First-principles data

SnGeSi2O8 (P1) by RPBE (remark: doubtful: it includes the strain energy of another functional's geometry) → mixing enthalpy with respect to C2 GeSiO₄ and C2 SnSiO₄ -0.472 meV/atom
ordered Sn₀.₅Si₀.₅O₂ (P4̄2₁m, no. 113), (100) surface, 4.5 Å film by PET-MAD-S 1.6 (machine-learned potential) → surface energy σ 0.6 J m-2
HfVN₂ (P6̄m2, no. 187) by GGA-PBE → lattice constant a 2.969 Å, lattice parameter c 5.361 Å, density 10.45 g/cm^3, avg. NN distance rNN 2.147 Å, shortest interatomic distance 2.116 Å
Hf2TiS6 (C2/m), sheet, 1 layer by r²SCAN (remark: doubtful: it includes the strain energy of another functional's geometry) → E_f -1.7 eV atom⁻¹
Hg₂PBr (R3m, no. 160), (112̄0) surface, 4.3 Å film by DFT-LDA → surface energy σ 0.3 J m-2
YScAlInN₄ (Pmm2, no. 25) by GGA-PBE (remark: doubtful) → hole conductivity effective mass (directional harmonic mean) 0.579 m0
R8 Ge (R-3), B substituting for Ge (site 2 of 2), 1 in 32 by r2SCAN+SOC → D(E) averaged from about 0.4 eV below to about 0.4 eV above EF 0.105 states/eV per atom
Al₂InN₃ (Cmc2₁, no. 36) by r²SCAN → Voigt–Reuss–Hill shear modulus 103.7 GPa, Hill-averaged Young's modulus 262.3 GPa, mixing enthalpy with respect to P63mc InN and P63mc AlN 7.244 meV/atom, Poisson's ratio νH in the Hill approximation 0.265, empirical-model Hv 15.65 GPa, speed of sound (longitudinal, polycrystalline) 8.121 km/s
Hf₅ZrN₆ (C2/m, no. 12), (100) surface, 13.5 Å film by rev-vdW-DF2 (remark: doubtful) → D(E) averaged from about 0.2 eV below to about 0.2 eV above EF 0.314 states/eV per atom
WSiC₂ (P6₃mc, no. 186), neutral silicon vacancy defect, 32-atom cell by RPBE → D(E) averaged from about 0.4 eV below to about 0.4 eV above EF 0.364 states/eV per atom
Ta₃NbV₂N₆ (P3, no. 143) by revTPSS (remark: doubtful: it includes the strain energy of another functional's geometry) → mixing enthalpy with respect to P6̄ TaVN₂ and P6̄ TaNbN₂ 10.75 meV/atom
InGaNAs (R3m) by GGA-PBE → D(E) averaged from about 0.2 eV below to about 0.2 eV above EF 0.108 states/eV per atom
CaHfPt₂ (Amm2, no. 38), (010) surface, 8.5 Å film by GGA-PBEsol → D(E) averaged from about 0.2 eV below to about 0.2 eV above EF 0.618 states/eV per atom
Zr₃GeSi₂N₈ (Pm, no. 6) by GGA-PBEsol (remark: doubtful) → hole conductivity effective mass (directional harmonic mean) 1.403 m0
wurtzite AlN (P63mc), (11-20) surface, 9.3 Å film by GGA-PBEsol → CBM depth below vacuum 2.9 eV; vs experimental value: AlN (wurtzite, P63mc): electron affinity = 1.9 eV (298 K)
Nb₂CN (R3̄m, no. 166), zirconium dopant on a niobium site, 1 in 14 by DFT-LDA → substitutional energy -1.2 eV
In₂CTe (R3m, no. 160) by PET-OMat-S (machine-learned potential) → E_f 0.5 eV atom⁻¹
silver (R3̄m, no. 166) by DFT-LDA → theoretical energy band gap 0.0 eV; vs experimental value: Ag (Fm-3m): band gap = 0 eV (a metal, no gap)
HfVSi (P4/nmm, no. 129), (100) surface, 5.4 Å film by GGA-PBEsol → surface energy σ 2.8 J m-2
HfZr₂N₃ (P2/m, no. 10), neutral hafnium vacancy defect, 24-atom cell, from the pure elements by PET-OMat-S (machine-learned potential) → formation energy E_f 2.6 eV
ilmenite-type ZnTiO3 (R-3), (0001) surface, 9.2 Å film by PBE+U → CBM depth below vacuum 2.6 eV
HfReSi (P6̄2m, no. 189), (101̄0) surface, 6.0 Å film by r²SCAN → D(E) averaged from about 0.2 eV below to about 0.2 eV above EF 0.579 states/eV per atom
L10 PdAu (P4/mmm), (110) surface, 10.0 Å film by GGA-PBEsol (remark: doubtful) → D(E) averaged from about 0.2 eV below to about 0.2 eV above EF 0.856 states/eV per atom
Fe2CoAl (P4/mmm), neutral Co vacancy, 32-atom cell by GGA-PBE → mean outward relaxation of the nearest neighbours around the defect -0.010 Å, largest displacement of a host atom 0.087 Å